First-principles data

Compound & Symmetry & Method & Result \\
\hline
NiPtO4 & I41md & r2SCAN+U & nickel site moment 1.33 μ_B; platinum site moment 0.30 μ_B \\
Y4NiMn3O12 & P-1 & r2SCAN+U & nickel site moment 1.66 μ_B \\
Zn$_{2}$Mn & I4/mmm, #139 & r2SCAN & manganese site moment 3.84 μ_B; zinc site moment -0.05 μ_B \\
TiTlCs$_{2}$Cl$_{6}$ & P$\bar{1}$, #2 & r2SCAN+U+rVV10 & titanium site moment 0.83 μ_B \\
RbVO$_{5}$P & P2$_{1}$2$_{1}$2$_{1}$, #19 & r2SCAN+U & vanadium site moment 0.71 μ_B \\
RbNaNpBr6 & P-31c & r2SCAN+rVV10 & neptunium site moment 2.97 μ_B \\
CoK$_{2}$Si$_{4}$O$_{10}$ & P$\bar{1}$, #2 & r2SCAN+U & cobalt site moment 2.56 μ_B \\
RhSc$_{6}$Te$_{2}$ & P$\bar{6}$2m, #189 & r2SCAN & rhodium site moment 0.06 μ_B \\
V4InGeN2 & P-6m2 & r2SCAN & indium site moment -0.05 μ_B; germanium site moment 0.05 μ_B \\
UCs$_{2}$Cl$_{5}$F & Cm, #8 & r2SCAN+U & uranium site moment 1.60 μ_B \\
PuAgLiF$_{6}$ & P$\bar{3}$1c, #163 & r2SCAN+U & plutonium site moment 3.52 μ_B \\
InNi$_{15}$Mn$_{4}$ & P4/mmm, #123 & r2SCAN & indium site moment -0.03 μ_B \\
SnPuKTe$_{3}$ & P2$_{1}$/m, #11 & r2SCAN+rVV10 & plutonium site moment 4.96 μ_B \\
OsTl$_{3}$K$_{2}$O$_{6}$ & C2/m, #12 & r2SCAN & osmium site moment 0.46 μ_B \\
NpIn$_{2}$CsBr$_{6}$ & R3, #146 & r2SCAN+U & neptunium site moment 3.77 μ_B \\
RhAgBa$_{2}$O$_{6}$ & I4/m, #87 & r2SCAN & silver site moment 0.18 μ_B; rhodium site moment 1.23 μ_B \\
NpMnMg$_{2}$O$_{8}$ & Cmmm, #65 & r2SCAN & manganese site moment 2.09 μ_B; neptunium site moment 0.07 μ_B \\
Pd$_{2}$Ti$_{4}$N & Fd$\bar{3}$m, #227 & r2SCAN & palladium site moment 0.05 μ_B; nitrogen site moment -0.04 μ_B \\
La2CeAu2Zn2Si4 & Immm & r2SCAN & cerium site moment 0.96 μ_B \\
In$_{2}$Ni$_{9}$Zr & R$\bar{3}$m, #166 & r2SCAN & zirconium site moment -0.09 μ_B \\
PtK$_{2}$RbO$_{2}$ & Pnnm, #58 & r2SCAN & platinum site moment 0.40 μ_B; oxygen site moment 0.21 μ_B \\
TiU$_{2}$Tl$_{2}$S$_{6}$ & C2/m, #12 & r2SCAN+rVV10 & uranium site moment 2.16 μ_B; titanium site moment 0.88 μ_B \\
Co$_{2}$Y$_{3}$B$_{2}$N$_{3}$ & I4/mmm, #139 & r2SCAN & cobalt site moment 0.12 μ_B \\
LiPbMoF6 & P-31c & r2SCAN+U & molybdenum site moment 1.75 μ_B \\
RhFeTi$_{2}$ & P4/mmm, #123 & r2SCAN & titanium site moment -0.47 μ_B; iron site moment 1.88 μ_B; rhodium site moment 0.24 μ_B \\
TiNiCa$_{3}$O$_{6}$ & R$\bar{3}$c, #167 & r2SCAN+U & nickel site moment 1.68 μ_B; oxygen site moment 0.04 μ_B \\
Zr$_{3}$MgSc$_{2}$ & Cmcm, #63 & r2SCAN & magnesium site moment 0.04 μ_B \\
Sn$_{2}$Rh$_{2}$Ti & Pmmn, #59 & r2SCAN & titanium site moment 0.05 μ_B \\
Cu$_{3}$Pt$_{2}$Ni$_{3}$ & Pmmm, #47 & r2SCAN & platinum site moment 0.19 μ_B \\
In$_{5}$CrCa & P4/mmm, #123 & r2SCAN & calcium site moment -0.05 μ_B; chromium site moment 3.58 μ_B \\
CsRb2PuCl5 & Immm & r2SCAN+U & plutonium site moment 5.38 μ_B \\
zircon-type CrEuO$_{4}$ & - & r2SCAN & europium site moment 6.34 μ_B; chromium site moment 0.44 μ_B; oxygen site moment -0.03 μ_B \\